DFT results

| Formula | Case | Theory | Remark | Infrared intensity (per cell, field normal to the surface) [km/mol] |
|---|---|---|---|---|
| hydroxylated α-cristobalite SiO2(101) (single silanols, 4.9 OH/nm²) | band of the Si-O stretch of OH bonded to Si (mixed with the motion of the slab's own bonds; the lower in wavenumber of 2 such; 2 modes per cell) at the reacting site after the step O-H* + SiMe3(NEt2) → O-SiMe2(NEt2)* + CH4, simulation cell of 1.6 nm² | r2SCAN+rVV10 | not checked against measurements; the product may have lower forms | 110 |